Simulation summary

triclinic C40H60N2O6 (P-1, triclinic), under an applied pressure of 2 GPa by r2SCAN+D3(BJ) (remark: doubtful: the cell isn't fully relaxed) => lowest optical phonon at the zone centre (negative if imaginary) 56.76 cm⁻¹
Ti4SnN2 (Cmcm) by PET-OMAD-S (machine-learned potential) => lowest optical phonon at the zone centre (negative if imaginary) 91.38 cm⁻¹
C3NH5I, two-dimensional crystal, in the unit cell of C3NH5Br by HSEsol => lowest optical phonon at the zone centre (negative if imaginary) 15.90 cm⁻¹
monoclinic InSc2AlN4 (P2/m, monoclinic) by DFT-PBEsol => lowest optical phonon at the zone centre (negative if imaginary) 147.7 cm⁻¹, mean electronic relative permittivity 8.498, long-wavelength refractive index (mean over directions) 2.915
hexagonal Cu2Co3Ba (P6/mmm, hexagonal) by DFT-HSE06 => lowest optical phonon at the zone centre (negative if imaginary) 82.49 cm⁻¹
Zr4N2O5 (I4cm), +2% biaxial strain in the (110) plane, other dimensions held by DFT-r2SCAN => lowest optical phonon at the zone centre (negative if imaginary) 83.34 cm⁻¹, mean electronic relative permittivity 5.992, long-wavelength refractive index (mean over directions) 2.448
orthorhombic W3CAs (Cmcm, orthorhombic) by PET-OMAD-S (machine-learned potential) => lowest optical phonon at the zone centre (negative if imaginary) 65.06 cm⁻¹
tetragonal Cd2Nb5 (I4/mmm, tetragonal) by PET-OMat-S (machine-learned potential) => lowest optical phonon at the zone centre (negative if imaginary) 51.30 cm⁻¹